compound	case	theory	remark	result
zinc impurity at the CSL Σ3 (111)[1-10] symmetric tilt boundary in face-centred cubic copper	substitutional at a Cu site 2.1 Å from the GB plane, one solute per 0.66 nm²	r²SCAN	this method missed its lab check	ΔE_seg (bulk Cu substitutional reference, negative = exothermic segregation) 0.01 eV
Sn at the Cu(111)/TiN(111) coincidence interface with N-terminated TiN	areal solute density 1/0.66 nm⁻², commensurate 4:3 surface cells, θ = 30°, ε(TiN) = -2.4%, -2.4%	r²SCAN	not checked against measurements; an idealized interface, with no sites tried inside the TiN	minimum segregation energy over all sites, relative to a substitutional site in bulk Cu (negative if bound) 0.07 eV
W at the Cu(111)/β-Si3N4(0001) coincidence interface	areal solute density 1/0.50 nm⁻², commensurate 9:1 surface cells, θ = 0°, ε(Si3N4) = -0.3%, -0.3%	r²SCAN	not checked against measurements; an idealized interface, with no sites tried inside the Si3N4	minimum segregation energy over all sites, relative to a substitutional site in bulk Cu (negative if bound) -0.59 eV